Calculated properties

- TaNb2Mo3 (Cmmm), (010)-oriented surface, film 9.2 angstroms in thickness: HISS+SOC density of states within about 0.2 eV of the Fermi energy 0.538 states/eV per atom
- Sc7RuN8 (P4/mmm), far pair: WC density of states within about 0.4 eV of the Fermi energy 0.266 states/eV per atom
- LaAg2Al2 (P4/nmm): r2SCAN+D3(BJ)-ATM formation energy per atom -0.37 eV/atom
- LaY3Ga4 (P4/mmm), Al substituting for Ga, 1 in 16: MACE-MPA-0 (machine-learned potential) substitution energy 0.41 eV
- ordered Sr0.75Ca0.25O (Pm-3m): SevenNet-0 (machine-learned potential) polycrystalline longitudinal sound velocity 5.941 km/s, shear sound speed (polycrystalline) 3.459 km/s, ΘD (elastic) 445.6 K
- In5N2PAs2 (R3m), (11-20) surface, 3.9 Å film: HSE06 electron affinity 3.56 eV
- MgBeSn2P4 (I-4): TPSS calculated maximum gap around the Fermi energy 1.306 eV, calculated HOMO-LUMO gap 1.306 eV
- GeTiSe3 (R-3): PBEsol+DMFT largest lasting magnetic moment of any d shell in the paramagnetic regime 0.431 μ_B, largest instantaneous d-electron local moment 1.550 μ_B, m*/m_band 1.465
- AgTeO3 (P21/m), As substituting for Te (6-fold site), 1 in 8: r2SCAN substitution energy 0.04 eV
- ZrTeSe4 (P2/m): r2SCAN calculated Eg (direct) 1.001 eV
- PdAu5Cu4 (Cmmm): PBEsol formation energy per atom -0.08 eV/atom
- B2 PdAl, Au_Pd defect, 1 out of 16: PBEsol substitution energy 1.04 eV
- antifluorite lithium sulfide (Fm-3m), (110)-oriented surface, film 12.0 angstroms in thickness: PBEsol ionization energy 5.39 eV
- InAl2As2Sb (P3m1), Zn_In defect (next to 1 As and 3 Sb), 1 out of 8: r2SCAN+D4 (remark: doubtful: the moment doesn't fit the electron count, so bands are partly filled on this k-mesh) total spin magnetic moment of the cell 0.556 μ_B, maximum spin magnetic moment on a single atom 0.046 μ_B
- Sc5Co (C2/m), (100)-oriented surface, film 10.1 angstroms in thickness: vdW-DF2 density of states within about 0.2 eV of the Fermi energy 1.574 states/eV per atom
- Ba2CaS3 (P-3m1), Na substituting for Ba, 1 in 8: r2SCAN substitution energy 3.99 eV
- Y3AgPd2Si2Ge (Amm2): PBEsol formation energy per atom -0.89 eV/atom
- Zr2Al3 (Fdd2), W_Zr defect, 1 out of 12: LDA density of states within about 0.4 eV of the Fermi energy 0.495 states/eV per atom
- MnCo3PtNi3 (Pmm2), Fe_Pt defect, 1 out of 4: PBEsol a-axis length 3.507 Å, b-axis length 3.550 Å, c 7.131 Å, average distance from the dopant site to its 12 nearest neighbors 2.479 Å, atomic volume change ΔΩ/Ω0 -1.294 %
- Ti5AuIn4 (P4/mmm), neutral In_Ti defect (site 2 of 3), supercell size: 40 atoms, reference: pure elements: SevenNet-l3i5 (machine-learned potential) defect formation enthalpy ΔHf 0.81 eV
- Sr2Bi2O2S3 (C2/m), (010) surface, 5.9 Å film: HISS (remark: doubtful) calculated bandgap 0.49 eV
- CsAsH (C2/m), (010) surface, 14.1 Å film: r2SCAN electron affinity 1.99 eV
- Ta4PtNi (P4/mcc), (101) surface, 5.9 Å film: EAM (force field) surface formation energy 2.16 J/m^2
- CuIn2AsS2 (I-4m2), (100)-oriented surface, film 6.1 angstroms in thickness: r2SCAN+D3(BJ) surface formation energy 0.75 J/m^2
- HfZrNi2Ge4 (P4mm), Mn substituting for Ni, 1 in 8: r2SCAN a-axis length 3.792 Å, c 8.891 Å, average distance from the dopant site to its 12 nearest neighbors 2.670 Å, atomic volume change ΔΩ/Ω0 0.013 %
- Mn2ZnGa (Fm-3m), (110)-oriented surface, film 6.2 angstroms in thickness: r2SCAN+rVV10 total magnetic moment per atom 2.01 μ_B/atom
- Y7Au2Te2 (Imm2): r2SCAN a-axis length 4.064 Å, b-axis length 15.62 Å, c 9.777 Å
- Pb5CdS6 (P-3m1), (10-10)-oriented surface, film 10.7 angstroms in thickness: r2SCAN electron affinity 3.90 eV
- ordered Ge0.75Si0.25 (P21/m), (010)-oriented surface, d_slab = 11.8 Å, hydrogen termination: LDA electron affinity 3.68 eV
- FeIr2Rh (I4/mmm), (100) surface, 5.7 Å film: PBEsol calculated bandgap 0.00 eV
- Ag4Al5 (I4/mmm), (100)-oriented surface, film 17.1 angstroms in thickness: PBEsol electron work function 4.24 eV
- Cs3RbNa2As2 (P3m1), (11-20)-oriented surface, film 8.1 angstroms in thickness: HSE06 calculated bandgap 0.29 eV